When AuCu5Sn6 (space group P-31m) is calculated with HSE06, the electronic DOS in a window of about ±0.4 eV centered on the Fermi energy is 0.278 states/eV per atom.
When Mg4CuIn (space group C2/c) is calculated with r2SCAN+SOC, the electronic DOS in a window of about ±0.4 eV centered on the Fermi energy is 0.353 states/eV per atom.
When a sheet of NiSe (space group R-3m) (1 layer) is calculated with LDA, the cleavage energy E_cl is 0.5 J m⁻².
When germanium incorporated on the indium sublattice in Mg2Ni3In3 (space group P63/mcm) (site fraction 1/12) is calculated with PBEsol, the energy of substitution is -0.3 eV.
We ran HSE06 on Al substituting for Ga (11-fold site) in CaPd4Ga6 (space group P-6m2) (8.33% Al) and found that its electronic DOS in a window of about ±0.4 eV centered on the Fermi energy is 0.286 states/eV per atom.
When a neutral vacancy on the tin sublattice (3-fold site) in Sn4Bi2P (space group R-3m) (28 atoms per supercell) is calculated with vdW-DF-C09, the electronic DOS in a window of about ±0.4 eV centered on the Fermi energy is 0.487 states/eV per atom.
When BaCa4Te5 (space group C2/m) is calculated with LDA, the calculated band gap is 1.4 eV.
When phosphorus incorporated on the nitrogen sublattice (site 3 of 3) in Ti5NbC3N3 (space group P3m1) (site fraction 1/12) is calculated with BEEF-vdW (remark: doubtful: it includes the strain energy of another functional's geometry), the energy of substitution is 3.1 eV.
When a neutral titanium-on-nickel antisite in Zr2TiNi4Sb4 (space group I-42m) (33 atoms per supercell) is calculated with r2SCAN+rVV10, the calculated E_LUMO − E_HOMO is 0.000 eV.
We ran GAM on a neutral zinc-on-tantalum antisite in TaCu2Zn3 (space group P4/mmm) (vs. pure elements, 24 atoms/cell) and found that its ΔE_f is 0.5 eV.
We ran PET-OMAD-S (machine-learned potential) on the (100) facet of In5As4Sb (space group Imm2) (4.4-Å-thick slab) and found that its surface energy per unit area is 0.4 J m⁻².
When La2ZnGa2 (space group C2/m) is calculated with HSE06, the electronic DOS in a window of about ±0.2 eV centered on the Fermi energy is 0.409 states/eV per atom.
We ran r2SCAN on a neutral vacancy on the cobalt sublattice in ThCr2Si2-type SrCo2Si2 (25 atoms per supercell) and found that its mean radial displacement of the defect's first coordination shell (positive outward) is -0.257 Å and its largest atomic shift in the host crystal is 0.308 Å.
When rhenium incorporated on the magnesium sublattice in zinc-blende magnesium selenide (space group F-43m) (site fraction 1/27) is calculated with optPBE-vdW, the total spin moment per cell is 0.998 μ_B and the maximum site-projected spin moment is 0.564 μ_B.
We ran LDA on the (11-20) facet of ε-diindium trisulfide (6.6-Å-thick slab) and found that its CBM depth below vacuum is 5.5 eV.
We ran WC on the (100) facet of Sc2Cu2Zn (space group P4/mbm) (10.5-Å-thick slab) and found that its electronic DOS in a window of about ±0.2 eV centered on the Fermi energy is 0.840 states/eV per atom.
We ran rev-vdW-DF2 on an ultrathin sheet of TaNbCSe2 (space group P3m1) (2-layer) (remark: doubtful: the differences between the cells may be largely numerical noise or rounding) and found that its E_vac − E_F is 5.2 eV.
We ran HSE06 on the (110) facet of CdSn3Se4 (space group P4/mmm) (11.8-Å-thick slab) and found that its CBM depth below vacuum is 3.8 eV.
We ran PBEsol on Mn2Fe3Ni3 (space group P4mm) (remark: doubtful: the cells may be in different spin or electronic states, so their differences needn't come from the stated change) and found that its electronic DOS in a window of about ±0.4 eV centered on the Fermi energy is 1.063 states/eV per atom, its spin polarization ratio near the Fermi energy is 32.83 % and its maximum site-projected spin moment is 2.791 μ_B.
When TiV2WSi2 (space group Pm) is calculated with PET-OMAD-S (machine-learned potential), the volume is 14 Å3/atom.
We ran LDA on a neutral Ag-on-Mg antisite in Ca4MgAg3 (space group P4/mmm) (32-atom cell, from the pure elements) (remark: doubtful: it includes the strain energy of another functional's geometry) and found that its ΔE_f is -0.4 eV.
We ran r2SCAN on the (110) facet of Zr5Se4 (space group I4/m) (21.9-Å-thick slab) and found that its electronic DOS in a window of about ±0.2 eV centered on the Fermi energy is 0.554 states/eV per atom.
When Ti2SbTe2 (space group R-3m) is calculated with rVV10 (remark: without LO-TO splitting), the highest phonon wavenumber at q = 0 (without LO–TO splitting) is 251 cm^-1.
We ran HSE06 on the (100) facet of Ag2CdGeS4 (space group I-42m) (8.4-Å-thick slab) and found that its surface energy per unit area is 0.7 J m⁻².